DFT results

compound	symmetry	case	theory	remark	result
aqueous cleavage of the Sn-O bond of Sn(CH3)(OH)2-OSn(OH)2CH3 (a cluster model of a tin-oxo resist) by acetic acid	-	microsolvated by 3 extra waters, 1 mol/L etchant, metal binds the entering ligand first	ωB97M-V/SMD//B3LYP-D4	this method missed its lab check; rough, as its top isn't a saddle; the metal has fewer neighbors than in many solids, so may react far more easily than its film; the metal may hold too few waters; ωB97M-V's barriers on metals are below measured ones; forms with a further bridge, which can be much lower, were left out	Δ‡G at 25 °C (greatest increase from the reactants or any preceding local minimum) 34.1 kJ/mol; log10 of the per-bond transition state theory rate in s⁻¹ at 25 °C in 1 M etchant 6.8
AlN	-	Zn-on-Al substitution adjacent to a Hf-on-Al substitution, charge +1, spin 1/2, about Cs symmetry, nucleus: Al with 4 N at 1.87 to 1.90 Å, 1.9 Å from the atom with the most spin	r2SCAN on HSE06 geometries	-	quadrupole coupling constant C_Q(²⁷Al) 4.35 MHz; spin-up minus spin-down electron count in the atom's Voronoi cell -0.003 electrons
α-cristobalite SiO2(101) with 4.9 single silanols per nm²	-	band of the Si-O stretch of O bonded to Mo and Si (mixed with the rock of CH3 bonded to N; one mode per cell) at the reacting site after the step O-H* + Mo(NtBu)2(NMe2)2 → O-Mo(NtBu)2(NMe2)* + HNMe2, 1.6 nm² cell	PBEsol	not checked against measurements; the product may have lower forms; rough, from few k-points	infrared band strength per cell, summed over the two in-plane axes 170 km/mol
5-atom Re cluster adsorbed on Si(111) whose top Si atoms each carry one CH3	-	lowest-lying isomer found, unreacted with the support	PBEsol	the same calculation in r2SCAN+rVV10 missed its lab check; may include a change of the surface itself; rests on an intact structure that is metastable against reacting with the surface	energy required to detach a single atom from the cluster onto the bare surface as an isolated adatom 6.16 eV
In2O3(111) (bixbyite, clean surface)	-	F atom (bonded to 3 In of the surface) of reacted MoF6 (split into F5MoO (with O from the slab, on In) and F (on In)), adsorbed at an areal density of 0.56/nm²	r2SCAN+rVV10	other products may be lower	minimum F–In bond distance to the substrate 2.23 Å; longest adsorbate–surface F–In bond 2.31 Å; height above the topmost non-hydrogen atom of the adsorbate-free surface 0.0 Å
ordered Hf0.5Zr0.5O2	No. 7	H interstitial defect adjacent to the O vacancy, on the O sublattice with 2 Hf and 1 Zr neighbours, average bond length 2.11 Å, total magnetization 1 μB for q = +2 and 0 μB for q = +1, in a metastable structure at q = +1	r2SCAN	one charge is never the lowest (negative U); the pair isn't bound at some charges; such values missed their lab check	relaxation energy in charge state +2, from the equilibrium geometry of charge state +1 0.87 eV; Huang–Rhys factor S for relaxation in charge state +2 from the geometry of charge state +1 26; effective harmonic phonon energy of the q = +2 potential energy curve in the +2/+1 configuration coordinate diagram 25 meV; relaxation energy in charge state +1, from the equilibrium geometry of charge state +2 0.77 eV; Huang–Rhys factor S for relaxation in charge state +1 from the geometry of charge state +2 23; effective harmonic phonon energy of the q = +1 potential energy curve in the +2/+1 configuration coordinate diagram 24 meV
solid Mo(C5H8N2)(CO)5 (C5H8N2 has SMILES Cn1[c-][n+](C)cc1)	-	molecular crystal, space group Cc, 4 formula units per primitive cell, hypothetical packing copied from the Cr analogue	rev-vdW-DF2	this method missed its lab check on differences between like compounds	vibrational zero-point energy of the vapour relative to the solid -5.0 kJ/mol
amorphous indium-gallium oxide (1:5 In:Ga)	-	O atom (bonded to 3 Ga; 3.31 Å from the defect) at an O vacancy with one H 4.1 Å away (charge +1; as H on metal; the missing O was bonded to 3 Ga; the metals nearest to the vacant site are Ga at 2.2 Å, Ga at 2.6 Å, Ga at 2.9 Å, Ga at 3.1 Å and Ga at 3.1 Å)	HSE06 on r2SCAN geometries	such values missed their lab check; a learned potential made the glass	C_Q (e²qQ/h) of ¹⁷O 5.38 MHz
acetylacetonate (acac) adlayer on Rh(100)	-	1.16 nm² cell, acac: acetylacetonate	optB88-vdW//rev-vdW-DF2	not checked against measurements; a forced packing, past saturation	average formation energy per adsorbate at a coverage of 5.2 nm⁻², relative to gas-phase CH4, H2O and H2 5.03 eV
the aqueous oxidation of the Ge-Si bond of Ge(SiH3)(OH)2-SiH3 (a cluster model of SiGe) by H2O2	-	1 further explicit water, etchant at 1 mol/L, multistep oxidation	ωB97M-V/C-PCM//B3LYP-D4	this method missed its lab check; the change with temperature is unreliable; ωB97M-V's barriers for Ge and SiGe are far above those from measured etch rates	log10 of the per-bond transition state theory rate in s⁻¹ at 80 °C in 1 M etchant -2.1
GaAs	No. 216	cleavage fracture on (111) planes, fracture surfaces ending in Ga and As layers respectively, originally 2.46 Å apart	r2SCAN	-	rigid decohesion energy at an opening of 1.4 Å 1.913 J/m²; rigid decohesion energy at an opening of 1.9 Å 2.324 J/m²; rigid decohesion energy at an opening of 2.6 Å 2.577 J/m²; rigid decohesion energy at an opening of 3.6 Å 2.664 J/m²
amorphous indium-gallium oxide (1:2 In:Ga)	-	O atom (bonded to 1 In and 2 Ga; 2.83 Å from the defect) at an O vacancy holding one H (charge -1; as H on metal; the missing O was bonded to 2 In and 2 Ga; nearest metals In at 1.8 Å, Ga at 2.0 Å, In at 2.1 Å, Ga at 2.5 Å and Ga at 3.7 Å)	r2SCAN	such values missed their lab check; a learned potential made the glass; metals trap two of the electrons, and in HSE06 such forms are almost never as stable as charge +1	C_Q (e²qQ/h) of ¹⁷O 4.89 MHz; quadrupolar asymmetry parameter η_Q 0.55
alpha-Al2O3	No. 167	N-on-O substitution adjacent to a Mg-on-Al substitution, charge -1, spin 1/2, about C1 symmetry, nucleus: O with 3 Al at 1.82 to 1.92 Å and 1 Mg at 1.97 Å, 2.88 Å from the atom with the most spin	r2SCAN on HSE06 geometries	-	oxygen-17 quadrupole coupling constant (QCC) 2.33 MHz; spin-up minus spin-down electron count in the atom's Voronoi cell 0.022 electrons
amorphous gallium-zinc oxide (2:1 Ga:Zn)	-	Ga atom (bonded to 4 O; 3.19 Å from the defect) at an O vacancy (charge +2; the missing O was bonded to 3 Ga; nearest metals Ga at 1.9 Å, Ga at 1.9 Å, Ga at 2.1 Å, Ga at 3.2 Å and Zn at 3.5 Å)	r2SCAN	such values missed their lab check; a learned potential made the glass; includes a lasting rearrangement of the glass	quadrupole interaction constant C_Q of the ⁷¹Ga nucleus 19.2 MHz; quadrupolar asymmetry parameter η_Q 0.42
amorphous gallium-zinc oxide (1:2 Ga:Zn)	-	O atom (bonded to 2 Ga and 2 Zn; 2.03 Å from the defect) at an O vacancy (charge +2; the missing O was bonded to 1 Ga and 3 Zn; nearest metals Zn at 2.1 Å, Ga at 2.3 Å, Zn at 2.5 Å, Zn at 2.7 Å and Zn at 2.9 Å)	HSE06 on r2SCAN geometries	such values missed their lab check; a learned potential made the glass; includes a lasting rearrangement of the glass	C_Q (e²qQ/h) of ¹⁷O 4.85 MHz
ZrB2	P6/mmm	dissolved Rh, rich limits set by the pure elements or spontaneous vacancies, ignoring other compounds	optB86b-vdW on r2SCAN geometries	not checked against measurements; may not be converged with the cell's size; this route is in doubt	equilibrium interstitial diffusion activation energy Q in the Zr-rich limit, measured from its lowest-energy site 7.64 eV; equilibrium interstitial diffusion activation energy Q in the B-rich limit, measured from its lowest-energy site 8.73 eV